First-principles data

In3Pd3Pt3Sc2Zr (Imm2, No. 44)
functional: r2SCAN
remark: doubtful: the cell and its end members may not have kept one structure
E_mix (ref. ScPtPdIn and ZrPtPdIn, both F-43m): -0.579 meV/atom